{"compound": "silicon", "system": "Ag_Si, charge -2, spin 1/2, about C1 symmetry, nucleus: Si with 4 Si at 2.36 to 2.37 Å, 7.64 Å from the atom with the most spin", "method": "DD-PBE0 on HSE06 geometries", "atomic spin population (Voronoi partitioning) [electrons]": 0.029}